At the HSE06-D3(BJ)//r²SCAN+rVV10 level, a neutral Ga atom on In's site in unpassivated clean InSb(110) surface (in-plane supercell area 1.80 nm²) (remark: r2SCAN+rVV10 missed its lab check) shows a segregation energy from the sixth atomic layer to the top atomic layer (negative if favourable) of 0.05 eV, a segregation energy from the sixth atomic layer to the second atomic layer (negative if favourable) of -0.01 eV, a segregation energy from the sixth atomic layer to the third atomic layer (negative if favourable) of -0.01 eV and a segregation energy from the sixth atomic layer to the fourth atomic layer (negative if favourable) of 0.00 eV.
At the RPBE//rev-vdW-DF2 level, MoOF4* dissociation to MoOF3* + F* on NH/Mo(110) with 10.7 NH species/nm² (slab cell with a surface area of 1.12 nm²) (remark: the barrier may be too high, as the path starts above the reactants' lowest state; the layer rearranges into a higher form than its reference, and a lower one may exist) shows an activation barrier from the adsorbed reactant of 0.70 eV, an energy of the transition state relative to the gas-phase reactant of 0.00 eV and an energy of the transition state less that on the clean surface, both relative to the gas of 1.64 eV.
According to DFT-r2SCAN, Mo-site Cd (Cd_Mo) in MoSi2 (molybdenum disilicide) (I4/mmm, No. 139) has a Bader charge of Cd of 0.19 e, a magnetic moment of Cd of 0 μB, a relaxation volume of 9.2 Å³, a shortest Cd-Si distance of 2.72 Å and a shortest Cd-Mo distance of 3.20 Å.
At the HSE06 on r²SCAN geometries level, a Ga atom (bonded to 4 O at 1.83 to 1.88 Å) in amorphous GaZnO_x (Ga/Zn = 1/5) (defect-free quenched configuration #3) (remark: such values missed their lab check; a learned potential made the glass) shows a quadrupole coupling C_Q of ⁷¹Ga of 16.2 MHz.
According to DFT-r2SCAN, Si-site Mo (Mo_Si) in Pd2Si (palladium silicide) (P-62m, No. 189) (most favorable crystallographically distinct site, rich conditions limited only by the pure elements or spontaneous vacancies, no other intermetallics or compounds included) (remark: not checked against measurements) has a solution energy (Pd-rich, Mo from bulk Mo) of 1.42 eV and a solution energy (Si-rich, Mo from bulk Mo) of 3.50 eV.
At the DFT-HSE06 level, Ir on Ti's site in rutile TiO2 (P42/mnm) (charge +2, spin 3/2, about D2h symmetry, nucleus: O with 3 Ti at 1.95 to 1.97 Å, 3.54 Å from the atom with the most spin, mean of 4 alike) shows an isotropic ¹⁷O hyperfine coupling a of -0.75 MHz, an axial ¹⁷O hyperfine coupling b (A∥ = a + 2b) of 0.38 MHz, a quadrupole coupling eQVzz/h of ¹⁷O of 1.81 MHz, a field-gradient asymmetry η of 0.77, a net spin on the atom (in its Voronoi cell) of 0.010 electrons and a net p spin on the atom (in its PAW sphere) of 0.009 electrons.
At the RPBE//rev-vdW-DF2 level, CH2CCH(ads) → CH2(ads) + CHC(ads) on mixed-terminated (Hf/N) HfN(100) (remark: not checked against measurements) shows a reaction energy (each species adsorbed separately) of 0.87 eV.
At the PBEsol ΔSCF on r²SCAN+rVV10 geometries level, a surface Ir atom (bonded to 9 Ir, and to In of the adsorbate; level with the adsorbate-free surface's top heavy atom) beside intact adsorbed InCl3 on uncovered (111) face of iridium (areal coverage of 0.98 per square nanometer) (remark: its lab check passed, but had no case like this; at best metastable, as a reacted form is lower) shows a core-level Ir 4f7/2 binding energy (from the Fermi level, calibrated to one measured line) of 60.45 eV and a core-level Ir 4f7/2 binding-energy shift (relative to the substrate's own line) of -0.36 eV.
According to PBEsol on HSE06 geometries, Sc on Hf's site next to interstitial H in HfO2 (Pca21) (charge -1, spin 1/2, about C1 symmetry, nucleus: H with 1 O at 1.03 Å, 2 Hf at 2.32 to 2.57 Å and 1 Sc at 2.39 Å, part of the defect and with the most spin) (remark: this charge is never the stable one; the electron may be partly the host's own) has an isotropic ¹H hyperfine coupling a of 32.6 MHz, an axial ¹H hyperfine coupling b (A∥ = a + 2b) of 17.5 MHz and a net spin on the atom (in its Voronoi cell) of 0.230 electrons.
At the ωB97X-D3(BJ) level, the vapor-phase conversion of TiHBr3 and BH3 into TiH2Br2 and BH2Br by exchange of ligands shows a Ti-H distance (new bond in the first product) of 1.67 Å, a Ti-H Mayer bond order (new bond in the first product) of 0.97, a Hirshfeld charge on the Ti in the first product of 0.41 e, a B-Br distance (new bond in the second product) of 1.89 Å, a B-Br Mayer bond order (new bond in the second product) of 1.34 and a Hirshfeld charge on the B in the second product of 0.15 e.
At the DFT-r2SCAN level, an O atom (bonded to 2 Ga and 1 Zn; 3.16 Å from the defect) at interstitial H (charge +1; as a hydroxyl; nearest metals Ga at 2.4 Å, Zn at 2.4 Å, Ga at 2.7 Å, Ga at 2.7 Å and Zn at 2.9 Å) in amorphous GaZnO_x (Ga/Zn = 1/1) (remark: such values missed their lab check; a learned potential made the glass; includes a lasting rearrangement of the glass) shows a quadrupole coupling C_Q of ¹⁷O of 4.17 MHz and a field-gradient asymmetry η of 0.69.
At the HSE06-D3//r²SCAN+rVV10 level, CF2/H:4H-SiC(000-1), with each top-layer C bonded to a single H (molecular adsorption, coverage 1.02 nm⁻²) (remark: not checked against measurements; at best metastable, as a reacted form is lower in r2SCAN+rVV10) shows an adsorption energy (negative if bound) of -0.15 eV.
According to DFT-HSE06, Br on F's site in alpha-AlF3 (R-3c) (with the pure elements as reservoirs) (remark: not checked against measurements) has a formation energy with Fermi level in mid gap of 5.82 eV, a most stable charge with Fermi level in mid gap of 0.00 e, a formation energy with Fermi level at valence band top (charge +3) of 0.39 eV, a formation energy with Fermi level at valence band top (charge +2) of 0.59 eV, a formation energy with Fermi level at valence band top (charge +1) of 2.54 eV and a formation energy with Fermi level at valence band top (charge 0) of 5.82 eV.
At the r²SCAN+rVV10 level, Ca- and Ta-codoped o-ZrO2 (Pca2₁), Ca at 6.25% and Ta at 12.5% of the cation sublattice (0 GPa, one Zr26Ta4Ca2O64 quasirandom supercell, spatially uniform +P to −P switching, tetragonal pathway) (remark: not checked against measurements) shows a switching barrier of 33.9 meV per formula unit, an energy of the reversed state relative to the start, with the dopants left in place of -12.5 meV per formula unit and a spontaneous polarization (half the charge switched along c) of 51.5 μC/cm².
At the LAK on r²SCAN geometries level, an O atom (neighbours Ga at 1.82 Å (which has 4 O), Ga at 1.88 Å (3 O), Ga at 1.90 Å (5 O); 2.89 Å from the defect) at an O vacancy with one H 2.3 Å away (charge 0; as H on metal; the missing O was bonded to 2 Ga and 1 Zn; the metals nearest to the vacant site are Ga at 1.6 Å, Zn at 2.6 Å, Ga at 2.9 Å, Zn at 3.4 Å and Ga at 3.4 Å) in amorphous 2:3:1 indium-gallium-zinc oxide (remark: a learned potential made the glass; this form is never the stable one in HSE06) shows a net s spin on the atom (in its PAW sphere) of 0.007 electrons and a net p spin on the atom (in its PAW sphere) of 0.056 electrons.
At the DFT-r2SCAN level, monoclinic (P21/c) HfO2 with Mg on 6.25% of the cation sites and compensating vacancies on 3.12% of the O sites (clamped to the polar phase's (111) plane at -2% biaxial strain, in its own lowest orientation, one quasi-random Hf30Mg2O62 cell) (remark: not checked against measurements; the monoclinic phase is strongly distorted) shows a shortest edge of the pseudocubic cell of 5.049 Å, a middle edge of the pseudocubic cell of 5.136 Å and a longest edge of the pseudocubic cell of 5.306 Å.